Calculated properties

trigonal TlPd2Se3 [P-3m1] by r²SCAN => density 7.66 g/cm³, energy above competing phases -47 meV/atom, cohesive energy 3.43 eV/atom
C54 NbSi2 [Fddd], wavelength: 1550, thickness: 10 by GGA-PBEsol => chroma C* 2, share of sunlight that a flat surface absorbs 49 %, transmittance of daylight through a film 10 nm thick 16 %, width of the hyperbolic range of photon energy 0.00 eV, contrast of the reflectance between polarisations at 1550 nm 12 points